Simulation summary

When the band of the O-H stretch of OH bonded to In (one mode per cell) at the reacting site after the step In-O-H* + HfCl4 → In-O-HfCl3* + HCl (earlier: InMe3 binds at O-H and loses Me as CH4, then H2O replaces the grafted group's Me with OH, releasing CH4 (twice)) on α-cristobalite SiO2(101) with 4.9 single silanols per nm² (1.6 nm² cell) is calculated with rev-vdW-DF2 (remark: the product may have lower forms), the mean length of the stretching bonds is 0.972 Å.

When the band of the symmetric C-H stretch of CH3 bonded to O (2 modes per cell) at the reacting site after the step N-H* + SiPh(OMe)3 → N-SiPh(OMe)2* + MeOH on β-Si3N4(0001) with 6.0 NH2 and 6.0 NH per nm² (1.5 nm² cell) is calculated with rev-vdW-DF2 (remark: the product may have lower forms), the mean length of the stretching bonds is 1.104 Å.